We ran DFT-PBEsol on Ga₂Co₅Mn in I4/mmm, tetragonal and found that its calculated band gap is 0.00 eV. We ran DFT (LDA) on Ru2FeAl in Fm-3m (spins tetrahedral) and found that its calculated band gap is 0.00 eV. We ran DFT-HSE06 on TlSbF₆ in R3̄, rhombohedral and found that its calculated band gap is 5.32 eV. We ran DFT-r2SCAN on Al₂GaPAs₂ in Imm2, orthorhombic (-3% equibiaxial strain in (100)) and found that its calculated band gap is 1.27 eV.